PBEsol gives Sc2Pb [P4/nmm] an energy of formation of -0.4 eV per atom.
PBEsol predicts that MgY2Ag [P4mm] has an energy of formation of -0.1 eV per atom.
OFR2 gives Cr3Co [Pm-3n] (remark: doubtful) an energy of formation of 0.1 eV per atom.
PBEsol gives AgGe2P3 [Imm2] an energy of formation of 0.0 eV per atom.